Simulation summary

Calculations on a surface Hf atom (bonded to 6 O, and to O of the adsorbate; 3.1 Å below the adsorbate-free surface's top heavy atom) beside reacted hexafluoroacetylacetone (enol) (split into C5HF6O2 (on Hf) and H (on O)) on amorphous HfO₂ with a surface OH density of 6.7 nm⁻² (surface coverage 0.84 nm⁻²) with r²SCAN on r²SCAN+rVV10 geometries (remark: one small patch, and a learned potential made the glass; other products may be lower) yield a ground-state Bader charge of Hf of 2.68 e and a q_Bader(Hf) with the core hole (hole charge included) of 2.83 e.